gas-phase reaction Ru(EtCp)(dmpd) + NH3 → Ru(dmpd)(NH2) + EtCpH, dmpd: 2,4-dimethylpentadienyl / CCSD(T)//PBE0-D3(BJ) (remark: not checked against measurements; the saddle lies below the separated products; the barrier from the reactants' complex may be much higher) / activation enthalpy at 298 K (one step, from separated reactants) 189.2 kJ/mol
gas-phase reaction PEt3 + HF → PEt2F + C2H6 / ωB97M-V//PBE0-D3(BJ) (remark: not checked against measurements; the barrier from the reactants' complex may be much higher) / activation enthalpy at 298 K (one step, from separated reactants) 240.5 kJ/mol / Gibbs energy of activation at 298 K and 1 bar (one step, from separated reactants) 281 kJ/mol / Gibbs energy of activation at 500 K and 1 bar (one step, from separated reactants) 309 kJ/mol / Gibbs energy of activation at 700 K and 1 bar (one step, from separated reactants) 337 kJ/mol
gas-phase reaction GeEt2 → GeHEt + C2H4 / ωB97M(2)//PBE0-D3(BJ) (remark: not checked against measurements; the saddle lies below the separated products) / activation enthalpy at 298 K (one step) 71.2 kJ/mol
gas-phase reaction TiF4 + H2O → TiF3(OH) + HF / PBE0-D3(BJ) (remark: not checked against measurements; the saddle lies below the separated products; the barrier from the reactants' complex may be much higher) / activation enthalpy at 298 K (one step, from separated reactants) 30.9 kJ/mol / activation entropy at 298 K and 1 bar (one step, from separated reactants) -131 J/(mol K)